DFT results

formula  space group  system  functional  remark  result
AlAgSeTe  Cc, No. 9  -  DFT-PBE  -  volume 28.2 Å³/atom
RbLuAsI  R3m  at 4 GPa  DFT-PBE  -  volume 31.0 Å³/atom
SnGe$_{5}$Si$_{2}$  P3m1, No. 156  -1.5% uniaxial deformation along [0001], cell otherwise fixed  r²SCAN+D3(BJ)  -  calculated band gap 0.00 eV
WMoO6  -  sheet, +2.4% biaxial strain in its plane  DFT-PBE  -  calculated band gap 1.81 eV
MnCuAg2  P4/mmm  -  MACE-MPA-0 (machine-learned potential)  not the ground state  bulk modulus 97 GPa
Ti$_{2}$ZrBa$_{3}$O$_{9}$  Cmm2, No. 35  -  DFT-PBEsol  -  volume 13.4 Å³/atom
HfZnF$_{6}$  Fm-3m, No. 225  -  DFT-HSE06  -  calculated smallest direct gap 8.929 eV
PdPtNi2  Pmm2  -  EAM (force field)  -  volume 12.7 Å³/atom